{"formula": "Ge3Si5", "sg": "Pm", "xc": "DFT (LDA)", "remark": "doubtful: it includes the strain energy of another functional's geometry", "ΔEf [eV atom⁻¹]": 0.03}